Simulation summary

[r²SCAN+rVV10 with HSE06 band edges] NbCu2AgSe4 (P-42m, No. 111), N-on-Se substitution (NSe) (remark: further charges may be stable): no. of unpaired e⁻ (charge 0) = 1, no. of unpaired e⁻ (charge -1) = 0.00
[DFT (r2SCAN)] B1 ZrN, S as a dilute alloying solute (remark: it replaces N; with a chemical potential of -3.43 eV for the replaced atom): solution energy relative to the elemental solute = -1.01 eV